Simulation summary

r2SCAN meta-GGA run on Ag8Al (I4/mmm), -1.5% biaxial strain in the (110) plane finished: lattice constant a = 8.670 Å, lattice constant c = 4.041 Å, density = 9.735 g/cm³, mean distance to the nearest neighbour = 2.831 Å, shortest distance from Al to its first shell of neighbours = 2.816 Å, longest distance from Al to its first shell of neighbours = 2.879 Å
r2SCAN meta-GGA run on In3Ga3Sb2P4 (Cm), under biaxial strain of -0.8% in the (001) plane finished: lattice constant a = 15.47 Å, lattice constant b = 4.119 Å, lattice constant c = 9.889 Å, density = 5.039 g/cm³, mean distance to the nearest neighbour = 2.466 Å, shortest distance from Sb to its first shell of neighbours = 2.594 Å
r2SCAN meta-GGA run on Pd2AuZn3 (P4/mmm), under biaxial strain of +1% in the (001) plane finished: lattice constant a = 2.980 Å, lattice constant c = 9.852 Å, density = 11.50 g/cm³, mean distance to the nearest neighbour = 2.653 Å, shortest distance from Au to its first shell of neighbours = 2.746 Å, longest distance from Au to its first shell of neighbours = 2.980 Å
HSE06 hybrid DFT run on BaCaBiH (P-6m2) finished: lattice constant a = 5.263 Å, lattice constant c = 4.926 Å, density = 5.444 g/cm³, mean distance to the nearest neighbour = 2.751 Å, mean distance from Bi to its 3 nearest neighbours = 3.039 Å
r2SCAN meta-GGA run on AlB2-type vanadium diboride, +3% uniaxial strain parallel to [0001] finished: lattice constant a = 2.973 Å, lattice constant c = 3.105 Å, density = 5.071 g/cm³, mean distance to the nearest neighbour = 1.916 Å, shortest distance from B to its first shell of neighbours = 1.716 Å, longest distance from B to its first shell of neighbours = 1.716 Å [lab value: unstrained VB2 (C32, P6/mmm): a = 2.994, c = 3.048 Å (B-rich); unstrained VB2 (hexagonal, P6/mmm): density = 5.1 g/cm³ (theoretical density)]
r2SCAN meta-GGA run on TaRh3 (P6_3/mmc) finished: lattice constant a = 5.498 Å, lattice constant c = 4.407 Å, density = 14.09 g/cm³, mean distance to the nearest neighbour = 2.709 Å
DFT (PBEsol) run on Sc3Ni2Zn (P4/mmm) finished: lattice constant a = 3.181 Å, lattice constant c = 9.541 Å, density = 5.464 g/cm³, mean distance to the nearest neighbour = 2.733 Å
HSE06+D3 run on AuC2N3 (Cmcm), under biaxial strain of -1.2% in the (001) plane finished: lattice constant a = 3.508 Å, lattice constant b = 6.101 Å, lattice constant c = 16.67 Å, density = 4.897 g/cm³, mean distance to the nearest neighbour = 1.312 Å, shortest distance from Au to its first shell of neighbours = 1.955 Å
HSE06 hybrid DFT run on BeHg3S2Se2 (Fmm2), under biaxial strain of +1% in the (001) plane finished: lattice constant a = 8.225 Å, lattice constant b = 8.320 Å, lattice constant c = 11.29 Å, density = 7.160 g/cm³, mean distance to the nearest neighbour = 2.327 Å, shortest distance from Be to its first shell of neighbours = 2.107 Å
r2SCAN meta-GGA run on Mg2LaZn2 (I4/mmm), under biaxial strain of -2% in the (110) plane finished: lattice constant a = 4.363 Å, lattice constant c = 11.78 Å, density = 4.717 g/cm³, mean distance to the nearest neighbour = 2.749 Å, shortest distance from Mg to its first shell of neighbours = 2.774 Å, longest distance from Mg to its first shell of neighbours = 3.140 Å
r2SCAN meta-GGA run on CaGeTe2 (R-3m) finished: lattice constant a = 4.371 Å, lattice constant c = 21.71 Å, density = 5.102 g/cm³, mean distance to the nearest neighbour = 3.072 Å, shortest distance from Ca to its first shell of neighbours = 3.176 Å, longest distance from Ca to its first shell of neighbours = 3.176 Å
r2SCAN meta-GGA run on WRu5 (P-62m) finished: lattice constant a = 4.730 Å, lattice constant c = 4.295 Å, density = 13.75 g/cm³, mean distance to the nearest neighbour = 2.660 Å